Calculated properties

DFT-PBEsol gives LaAgTe in P4/nmm (-0.75% uniaxial strain along [100]) (remark: without LO-TO splitting) a highest zone-center phonon of 148 cm⁻¹.